Computed values

wurtzite zinc oxide (space group No. 186) (-1.5% biaxial strain in the (10-10) plane) was studied in r2SCAN+D4, where its energy relative to the unstrained structure equals 3.025 meV/atom and its mean in-plane stress σ$_∥$ (positive = tensile) equals -2.728 GPa.
Within r2SCAN, tetragonal AlBAs$_2$ (space group No. 115) (+1.6% uniaxial strain along [001], other dimensions held) is found to have an energy relative to the unstrained structure of 2.827 meV/atom and an applied uniaxial stress (σ > 0 for tension) of 3.116 GPa.
Within PET-OMat-S (machine-learned potential), tetragonal Ta$_5$Fe (space group No. 123) (+2.4% biaxial strain in the (100) plane) is found to have an energy relative to the unstrained structure of 11.62 meV/atom and a mean in-plane stress σ$_∥$ (positive = tensile) of 4.430 GPa.
Within PET-OMat-S (machine-learned potential), antifluorite dicalcium germanide (+1.5% biaxial strain in the (001) plane) is found to have an energy relative to the unstrained structure of 3.464 meV/atom and a mean in-plane stress σ$_∥$ (positive = tensile) of 1.167 GPa.
rhombohedral ordered Cd$_{0.2}$Zn$_{0.8}$S$_{0.4}$Te$_{0.6}$ (space group No. 160) (-1.6% biaxial strain in the (10-10) plane) was studied in MACE-MPA-0+D3(BJ) (machine-learned potential), where its energy relative to the unstrained structure equals 3.403 meV/atom and its mean in-plane stress σ$_∥$ (positive = tensile) equals -1.322 GPa.
Within rVV10, monoclinic ZrSe$_2$I$_2$ (space group No. 12) (+2% biaxial strain in the (001) plane, other dimensions held) is found to have an energy relative to the unstrained structure of 5.548 meV/atom and a mean in-plane stress σ$_∥$ (positive = tensile) of 1.296 GPa.
Within r2SCAN+rVV10, In4GaAs3Sb2 (space group R3m) (+0.5% biaxial strain in the (11-20) plane) is found to have an energy relative to the unstrained structure of 0.378 meV/atom and a mean in-plane stress σ$_∥$ (positive = tensile) of 0.440 GPa.
CsRb2MgBr5 (space group Immm) (-0.75% biaxial strain in the (100) plane) was studied in r2SCAN, where its energy relative to the unstrained structure equals 0.489 meV/atom and its mean in-plane stress σ$_∥$ (positive = tensile) equals -0.288 GPa.